Calculated properties

compound  case  functional  remark  QTAIM charge of the attacked B center [e]  leaving O Bader charge [e]  Bader charge of the nitrogen from the molecule [e]  partial charge (Bader) on the transferred H [e]
borosilicate glass with a 4:15 molar ratio of boron to silicon (model composition Si$_{30}$B$_{8}$O$_{72}$)  reaction B-O + NH3 → B-NH2 + H-O of one molecule with one B-O bond, transition state of attack on B bonded to 3 O at one representative 1.36 Å bond, leaving O bonded to 1 B and 1 Si, 143° bond angle at that O  r2SCAN+rVV10  the glass is a bond-switching model  2.40  -1.50  -1.57  0.60